DFT results

With r²SCAN, we obtain for an O atom (bonded to 2 In and 2 Zn; 2.72 Å from the defect) at two interstitial H from a split H2 (charge 0; as one H on metal and a hydroxyl; the metals nearest to either H are Zn at 1.6 Å, Zn at 2.4 Å, Zn at 2.4 Å, Zn at 2.5 Å and In at 2.6 Å) in amorphous In-Zn oxide (In:Zn = 1:2) (remark: not checked against measurements; a learned potential made the glass; with the core hole its sign may differ) an O 1s binding energy shift in the initial-state approximation, relative to the O mean in the pristine film of -0.38 eV and a defect-induced initial-state shift in the O 1s binding energy of the same atom of -0.03 eV.
Calculations on an O atom (bonded to 4 Zn; 2.92 Å from the defect) at interstitial H (charge -1; as H on metal; nearest metals Zn at 1.7 Å, Zn at 2.0 Å, Zn at 2.4 Å, Zn at 2.5 Å and Zn at 2.9 Å) in amorphous Ga-Zn oxide (Ga:Zn = 1:5) with r²SCAN (remark: not checked against measurements; a learned potential made the glass; usually not the lowest form at this charge; without the cell's charged background, about 0.2 eV higher per unit of positive charge; with the core hole its sign may differ) yield an O 1s binding energy shift in the initial-state approximation, relative to the O mean in the pristine film of -0.22 eV and a defect-induced initial-state shift in the O 1s binding energy of the same atom of -0.10 eV.
With r²SCAN, we obtain for an O atom (bonded to 3 In and 1 Zn; 3.01 Å from the defect) at an O vacancy (charge +2; the missing O was bonded to 2 In and 2 Zn; nearest metals In at 2.1 Å, Zn at 2.2 Å, In at 2.6 Å, Zn at 2.8 Å and In at 3.4 Å) in a-InGaZnO (In:Ga:Zn = 5:1:3) (remark: not checked against measurements; a learned potential made the glass; without the cell's charged background, about 0.2 eV higher per unit of positive charge; with the core hole its sign may differ) an O 1s binding energy shift in the initial-state approximation, relative to the O mean in the pristine film of 0.57 eV and a defect-induced initial-state shift in the O 1s binding energy of the same atom of 0.20 eV.
Calculations on an O atom (bonded to 4 In; 3.52 Å from the defect) at interstitial H (charge -1; as a hydroxyl; nearest metals Zn at 2.4 Å, In at 2.6 Å, In at 2.6 Å, In at 2.7 Å and In at 2.9 Å) in amorphous oxide of In and Zn in the atomic ratio 5:1 with r²SCAN (remark: not checked against measurements; a learned potential made the glass; metals trap two of the electrons, and in HSE06 such forms are almost never as stable as charge +1; includes a lasting rearrangement of the glass; without the cell's charged background, about 0.2 eV higher per unit of positive charge; with the core hole its sign may differ) yield an O 1s binding energy shift in the initial-state approximation, relative to the O mean in the pristine film of -0.21 eV and a defect-induced initial-state shift in the O 1s binding energy of the same atom of -0.06 eV.
Calculations on an O atom (bonded to 1 In and 3 Ga; 3.61 Å from the defect) at interstitial H (charge +1; as a hydroxyl; nearest metals Zn at 2.4 Å, Ga at 2.5 Å, In at 2.6 Å, In at 2.8 Å and In at 2.9 Å) in a-InGaZnO (In:Ga:Zn = 4:1:1) with r²SCAN (remark: not checked against measurements; a learned potential made the glass; without the cell's charged background, about 0.2 eV higher per unit of positive charge; with the core hole its sign may differ) yield an O 1s binding energy shift in the initial-state approximation, relative to the O mean in the pristine film of 0.89 eV and a defect-induced initial-state shift in the O 1s binding energy of the same atom of 0.09 eV.
Calculations on an O atom (bonded to 2 In and 2 Zn; 3.08 Å from the defect) at an O vacancy holding two H (charge +2; as one H on metal and a hydroxyl; the missing O was bonded to 3 In and 1 Zn; nearest metals In at 2.0 Å, Zn at 2.3 Å, In at 2.4 Å, In at 2.8 Å and Zn at 2.8 Å) in a-InGaZnO (In:Ga:Zn = 2:1:3) with r²SCAN (remark: not checked against measurements; a learned potential made the glass; without the cell's charged background, about 0.2 eV higher per unit of positive charge; with the core hole its sign may differ) yield an O 1s binding energy shift in the initial-state approximation, relative to the O mean in the pristine film of 0.37 eV and a defect-induced initial-state shift in the O 1s binding energy of the same atom of 0.08 eV.
Calculations on an O atom (bonded to 1 In and 2 Ga; 3.31 Å from the defect) at interstitial H (charge -1; as a hydroxyl; nearest metals Ga at 2.5 Å, Ga at 2.5 Å, Ga at 2.6 Å, Ga at 2.6 Å and Ga at 2.9 Å) in amorphous oxide of In and Ga in the atomic ratio 1:5 with r²SCAN (remark: not checked against measurements; a learned potential made the glass; metals trap two of the electrons, and in HSE06 such forms are almost never as stable as charge +1; includes a lasting rearrangement of the glass; without the cell's charged background, about 0.2 eV higher per unit of positive charge; with the core hole its sign may differ) yield an O 1s binding energy shift in the initial-state approximation, relative to the O mean in the pristine film of -0.18 eV and a defect-induced initial-state shift in the O 1s binding energy of the same atom of -0.50 eV.
Calculations on an O atom (neighbours Ga at 1.85 Å (which has 4 O), In at 2.19 Å (6 O), In at 2.22 Å (4 O); 3.24 Å from the defect) at an O vacancy (charge 0; the missing O was bonded to 3 In and 1 Zn; nearest metals In at 1.9 Å, Zn at 1.9 Å, In at 2.1 Å, In at 3.2 Å and Zn at 3.5 Å) in a-InGaZnO (In:Ga:Zn = 3:2:1) with r²SCAN (remark: not checked against measurements; a learned potential made the glass; it may ionize in a larger cell; with the core hole its sign may differ) yield an O 1s binding energy shift in the initial-state approximation, relative to the O mean in the pristine film of -0.29 eV and a defect-induced initial-state shift in the O 1s binding energy of the same atom of -0.25 eV.